First-principles data

Calculations on tetragonal ScIr₃Al₂ in #123 with r2SCAN yield a worst-axis resistivity scaling figure of merit ρ0 × λ of 22.4 ×10⁻¹⁶ Ω m².
With r2SCAN, we obtain for orthorhombic YCo₆Ga₆ in #71 a ⟨V_Bader⟩(Y) of 14.2 Å3, a ⟨V_Bader⟩(Co) of 12.7 Å3 and a ⟨V_Bader⟩(Ga) of 14.7 Å3.